double perovskite Sr2YbSbO6, (10-1) surface plane, outermost layer O, subsurface O and O, from the bulk band edges by r2SCAN meta-GGA -> VBM depth below vacuum 5.75 eV
Y6MnGe2S14 (P3, #143), (10-10) surface plane, outermost layer S, subsurface S and Y, from the bulk band edges by r2SCAN meta-GGA -> VBM depth below vacuum 5.56 eV
Ba3Al2As4 (Pnma), (101) surface, ending in 2 Ba over BaAs, from the bulk band edges by r2SCAN+rVV10 -> VBM depth below vacuum 2.89 eV
Ba3CaSn2 (Ibam, #72), (011) surface plane, outermost layer Sn, subsurface Ba, from the bulk band edges by HSE06 hybrid DFT -> VBM depth below vacuum 3.11 eV
LiSr2ReN4 (P21/m, #11), (10-2) surface plane, outermost layer SrN (out of Sr2N), subsurface Sr (out of Sr2N) and N, from the bulk band edges by r2SCAN meta-GGA -> VBM depth below vacuum 3.00 eV
Ba2CuWO6 (I4/mmm, #139), (101) surface plane, outermost layer a half-occupied layer of Cu, subsurface BaO2, from the bulk band edges by HSE06 hybrid DFT -> VBM depth below vacuum 5.60 eV
AgTi4(PO4)6 (P-1, #2), (001) surface plane, outermost layer Ti (out of TiO2), subsurface 2 O (out of TiO2) and O, from the bulk band edges by HSE06 hybrid DFT -> VBM depth below vacuum 9.38 eV
Ba4Zr3TiO12 (P4/mmm, #123), (101) surface plane, outermost layer a half-occupied layer of BaO, subsurface ZrO2 and BaO, from the bulk band edges by r2SCAN meta-GGA -> VBM depth below vacuum 4.55 eV
Rb3AuPb4 (Pmmn, #59), (010) surface plane, outermost layer a half-occupied layer of Rb, subsurface Pb, from the bulk band edges by HSE06 hybrid DFT (remark: The ionisation energy lies outside the usual range, so it may be wrong) -> VBM depth below vacuum 1.63 eV
Sr3In2O6 (I4/mmm, #139), (001) surface plane, outermost layer O, subsurface Sr, from the bulk band edges by r2SCAN meta-GGA -> VBM depth below vacuum 4.61 eV
GaAl3O6 (R-3, #148), (0001) surface plane, outermost layer Al, subsurface 3 O, Al and Al, from the bulk band edges by r2SCAN meta-GGA -> VBM depth below vacuum 7.10 eV
SbAs3Te6 (P21/m, #11), (10-3) surface plane, outermost layer a half-occupied layer of Te, subsurface Te, Te and As, from the bulk band edges by HSE06 hybrid DFT -> VBM depth below vacuum 4.83 eV
BiInO3 (Pnma, #62), (010) surface plane, outermost layer a half-occupied layer of BiO, subsurface O, from the bulk band edges by HSE06 hybrid DFT -> VBM depth below vacuum 5.50 eV
C10H8Br4CdN2 (P21/c, #14), (001) surface plane, outermost layer H, subsurface H, from the bulk band edges by r2SCAN+rVV10 -> VBM depth below vacuum 6.05 eV
Ba3SrIrO6 (R-3c), (11-20) surface, ending in 2 Ba over 2 O, from the bulk band edges by HSE06 hybrid DFT -> VBM depth below vacuum 2.74 eV
Ba3VO5 (I4/mcm, #140), (110) surface plane, outermost layer 2 O, subsurface Ba2V2O4, from the bulk band edges by r2SCAN+U -> VBM depth below vacuum 3.48 eV